GeMgNb$_2$O$_8$ [Cm], neutral O vacancy (site 4 of 8), 36-atom supercell, elemental reference states
functional: HSE06 hybrid DFT
formation energy: 5.77 eV

CaScSe$_2$ [P4/nmm], neutral C in an interstitial position, 32-atom supercell, elemental reference states
functional: HSE06 hybrid DFT
remark: doubtful: it includes the strain energy of another functional's geometry
formation energy: 1.84 eV

MoCuAl2 [Cmmm], neutral Al-on-Mo antisite, 32-atom cell, from the pure elements
functional: DFT (PBEsol)
formation energy: 0.15 eV

Hg$_5$MgSeTe$_5$ [P1], neutral Hg vacancy (site 3 of 5), 36-atom supercell, elemental reference states
functional: DFT (PBEsol)
formation energy: 1.61 eV

C$_3$Nb$_3$TaW$_2$ [P3m1], neutral W on the Ta site, 36-atom supercell, elemental reference states
functional: r2SCAN+SOC
remark: doubtful: it includes the strain energy of another functional's geometry
formation energy: 1.12 eV

Ca2Y3S6 [C2/m], neutral Ca vacancy, 33-atom cell, from the pure elements
functional: r2SCAN meta-GGA
formation energy: 2.37 eV

BaNb$_5$O$_8$ [P4/m], neutral Ar in an interstitial position, 28-atom supercell, elemental reference states
functional: DFT (PBEsol)
formation energy: 6.59 eV

Pb$_3$S$_4$Sn [Pm], neutral S vacancy (site 3 of 4), 32-atom supercell, elemental reference states
functional: rVV10
formation energy: 2.29 eV